Simulation summary

crystal & functional & remark & forward activation barrier from the adsorbed reactant [eV] \\
\hline
surface reaction CH$_2$OH_ads → HCHO_ads + H_ads on single-crystal Ru(10$\bar{1}$1) & optB88-vdW//rev-vdW-DF2 & the same calculation in rev-vdW-DF2 missed its lab check & 0.65 \\